Task: estimate the DFT (r2SCAN) result for Sc10In3Bi3 [P-62m, #189].
Answer: density of electronic states at ε_F 0.48 per eV per atom

Q: What does DFT (r2SCAN) give for Pd2Cu2Ag7 [C2/m, #12]?
A: The density of electronic states at ε_F is 0.27 per eV per atom.

Q: What does DFT (r2SCAN) give for Pd2InSb [P-6m2]?
A: The density of electronic states at ε_F is 0.47 per eV per atom.

Q: What does DFT (r2SCAN) give for Er2Ni12As7 [P-6, #174]?
A: The density of electronic states at ε_F is 0.52 per eV per atom.

Task: estimate the DFT (r2SCAN) result for HgIn2F2 [I4/mmm, #139].
Answer: density of electronic states at ε_F 0.076 per eV per atom

Q: What does DFT (r2SCAN) give for MgIr8 [I4/mmm, #139]?
A: The density of electronic states at ε_F is 0.81 per eV per atom.

Task: estimate the DFT (r2SCAN) result for Zr2IrAl8 [P4/mmm].
Answer: density of electronic states at ε_F 0.33 per eV per atom

Task: estimate the r²SCAN+rVV10 result for VBSe3 [R-3, #148].
Answer: density of electronic states at ε_F 0.47 per eV per atom

Q: What does DFT (r2SCAN) give for Y2Zr4Ga3N3 [C2/c]?
A: The density of electronic states at ε_F is 0.36 per eV per atom.

Q: What does DFT (r2SCAN) give for Ba4Ag2Au5 [P2/m, #10]?
A: The density of electronic states at ε_F is 0.29 per eV per atom.

Task: estimate the DFT (r2SCAN) result for Sc3VC4 [Immm, #71].
Answer: density of electronic states at ε_F 0.33 per eV per atom

Task: estimate the DFT (r2SCAN) result for FeCo2 [P4/mmm, #123].
Answer: density of electronic states at ε_F 0.72 per eV per atom

Q: What does DFT (r2SCAN) give for ScHfCr4 [F222, #22]?
A: The density of electronic states at ε_F is 1.03 per eV per atom.

Task: estimate the DFT (r2SCAN) result for La2Pd5Au5 [Pmmm].
Answer: density of electronic states at ε_F 0.30 per eV per atom

Task: estimate the DFT (r2SCAN) result for ordered Hf0.5Ti0.5Nb3 [Cmmm, #65].
Answer: density of electronic states at ε_F 1.50 per eV per atom

Q: What does DFT (r2SCAN) give for Hf2Cr3Mn [C2/m, #12]?
A: The density of electronic states at ε_F is 0.68 per eV per atom.